Simulation summary

1. KSc2FeO6 (space group R-3): TPSSh calculated bandgap energy 1.7 eV
2. Al5PAs2Sb2 (space group #160): r²SCAN (remark: without LO-TO splitting) highest phonon wavenumber at q = 0 (without LO–TO splitting) 430 cm-1
3. SrCaRh2Zn (space group #44): MS-PBEl formation energy per atom -0.3 eV per atom
4. SrCaAu2P2 (space group Imm2): GGA-PBEsol average volume per atom 21 Å³/atom
5. Nb3Pd (space group #223): r²SCAN density 9.246 g/cm^3, avg. NN distance r_NN 2.662 Å, a-axis lattice constant 5.172 Å, avg. distance from Pd to its 12 NNs 2.891 Å
6. Li2SrPbAs2 (space group #164): GGA-PBEsol c13 33.38 GPa, c33 56.37 GPa, c44 37.50 GPa, median optical transition energy 2.029 eV, Poisson's ratio (Voigt–Reuss–Hill average) 0.222, polycrystalline longitudinal sound velocity 3.893 km s⁻¹
7. Al3BAs4 (space group #38): GGA-PBEsol formation energy per atom -0.2 eV per atom
8. Ba4Au2AsP (space group P2/m): HISS (remark: doubtful) reciprocal of the direction-averaged inverse hole effective mass 1.135 m_0
9. Na2InAlSe2S2 (space group #5): LDA electron band mass 0.24 m_0
10. AuLi2PSe4 (space group #121): GGA-PBEsol formation energy per atom -0.5 eV per atom
11. Au2SnGeAs2 (space group #1): SevenNet-l3i5 (machine-learned potential) average volume per atom 25 Å³/atom
12. CuAl2Se3Cl (space group #8): GGA-PBEsol electron band mass 0.20 m_0
13. LaTeF (space group #129): HSE06 calculated bandgap energy 1.3 eV
14. SrPtAuIn (space group #160): r²SCAN electron-phonon resistivity at 300 K 16 uOhm cm
15. Nb5V (space group #65): HSE06 density of states within about 0.2 eV of the Fermi energy 1.117 states/eV per atom
16. Ti4WCo5 (space group #123): GGA-PBEsol density of states within about 0.2 eV of the Fermi energy 1.091 states/eV per atom, maximum spin magnetic moment on a single atom 0.387 μB
17. CsNO3 (space group #59): HSE06 calculated direct band gap 5.217 eV
18. CsRb2InBr4 (space group #10): PET-MAD-S 1.6 (machine-learned potential) lowest zone-centre optic mode frequency (negative when imaginary) -30.61 cm-1
19. Al4BAs5 (space group #160): GFN1-xTB (tight binding) (remark: without LO-TO splitting) highest phonon wavenumber at q = 0 (without LO–TO splitting) 574 cm-1
20. SbSeCl (space group #156): HSE06+D3 average volume per atom 29 Å³/atom
21. ZnSeF (space group #5), (001) biaxial strain, ε_∥ = +2.4%, ε_⊥ = 0: MACE-MPA-0+D3(BJ) (machine-learned potential) (remark: without LO-TO splitting) highest phonon wavenumber at q = 0 (without LO–TO splitting) 429 cm-1
22. CaY2Au3 (space group #123): r²SCAN density of states within about 0.2 eV of the Fermi energy 0.640 states/eV per atom, direction-averaged ω_p 5.262 eV, intraband plasma frequency ω_p (E ∥ ab) 5.578 eV, free-carrier plasma energy in the c direction 4.563 eV, directionally averaged resistivity–mean free path product 12.41 10⁻¹⁶ Ω m², in-plane ρλ product 11.17 10⁻¹⁶ Ω m²
23. TiMo3S6Te2 (space group #156): HSE06+D3(BJ) (remark: without LO-TO splitting) highest phonon wavenumber at q = 0 (without LO–TO splitting) 480 cm-1
24. BaBO3 (space group #1): GW (G0W0 from HSE06) calculated bandgap energy 6.3 eV